compound & space group & system & method & remark & specific surface energy [J/m^2] & measured \\
\hline
chalcopyrite CdGeAs$_2$ & - & (110) surface plane, 12.6 Å film & PBE & doubtful: it includes the strain energy of another functional's geometry & 0.45 & - \\
MgBi2O6 & P42/mnm & (100) surface, 9.7 Å film & PBEsol & - & 1.04 & - \\
BGaAlSb$_3$ & P3m1, no. 156 & (11$\bar{2}$0) surface plane, 6.2 Å film & SevenNet-0 (machine-learned potential) & - & 0.22 & - \\
anatase IrO$_2$ & I4$_1$/amd, no. 141 & (110) surface plane, 4.1 Å film & PBEsol & - & 1.93 & - \\
rutile SnO$_2$ & P4$_2$/mnm, no. 136 & (001) surface plane, 6.4 Å film & SCAN & doubtful: it includes the strain energy of another functional's geometry & 2.04 & - \\
HfTiO$_4$ & I4$_1$md, no. 109 & (110) surface plane, 7.1 Å film & PBEsol & - & 1.13 & - \\
zinc-blende InSb & F$\bar{4}$3m, no. 216 & (110) surface plane, 13.7 Å film & WC & doubtful: it includes the strain energy of another functional's geometry & 0.43 & - \\
HfTaNbC$_3$ & I4mm, no. 107 & (110) surface plane, 9.0 Å film & PET-OMat-S (machine-learned potential) & - & 1.28 & - \\
Al$_2$AsP & P3m1, no. 156 & (11$\bar{2}$0) surface plane, 5.9 Å film & MACE-MPA-0 (machine-learned potential) & - & 0.66 & - \\
Si$_2$CGe & R3m, no. 160 & (11$\bar{2}$0) surface plane, 5.1 Å film & PBE+D3(BJ) & doubtful: it includes the strain energy of another functional's geometry & 0.98 & - \\
B$_2$NP & R3m, no. 160 & (11$\bar{2}$0) surface plane, 4.4 Å film & PBEsol & doubtful: it includes the strain energy of another functional's geometry & 1.14 & - \\
ScCd$_3$ & P6$_3$/mmc, no. 194 & (0001) surface plane, 9.6 Å film & r2SCAN & - & 0.88 & - \\
MgInAlO$_4$ & R3m, no. 160 & (11$\bar{2}$0) surface plane, 4.9 Å film & SevenNet-l3i5 (machine-learned potential) & - & 1.20 & - \\
NbS$_2$ & P4$_2$/mnm, no. 136 & (001) surface plane, 6.6 Å film & PBEsol & - & 0.96 & - \\
TaNbSb$_2$ & Imm2, no. 44 & (100) surface plane, 9.2 Å film & PET-OMat-S (machine-learned potential) & - & 1.63 & - \\
ZrSiC$_2$ & P6$_3$mc, no. 186 & (10$\bar{1}$0) surface plane, 8.5 Å film & PET-OMat-S (machine-learned potential) & - & 0.91 & - \\
SnGeO$_4$ & P$\bar{4}$2$_1$m, no. 113 & (001) surface plane, 18.3 Å film & PBEsol & - & 2.35 & - \\
YAgIn & I4mm, no. 107 & (110) surface plane, 9.9 Å film & PET-OMat-S (machine-learned potential) & - & 0.66 & - \\
zinc-blende CdTe & - & (110) surface plane, 11.5 Å film & PBEsol & - & 0.28 & - \\
alpha-cristobalite SiO$_2$ & - & (100) surface plane, 5.0 Å film & non-SCC DFTB (tight binding) & - & 0.88 & SiO2 (phase not stated): mean surface energy = 0.287 J/m² (surface free energy in vacuo) \\
face-centered cubic Au & - & (001) surface plane, 10.2 Å film & PET-OMAD-S (machine-learned potential) & - & 1.21 & Au (fcc, Fm-3m): mean surface energy = 1.4 J/m² \\
ScGa$_3$C$_3$ & P$\bar{6}$m2, no. 187 & (11$\bar{2}$0) surface plane, 5.1 Å film & PBEsol & - & 0.84 & - \\
orthorhombic FeB$_4$ & - & (010) surface plane, 10.5 Å film & r²SCAN+rVV10 & doubtful: it includes the strain energy of another functional's geometry & 4.01 & - \\
TaP$_4$ & P4/mmm, no. 123 & (101) surface plane, 10.8 Å film & MACE-MPA-0 (machine-learned potential) & - & 0.88 & - \\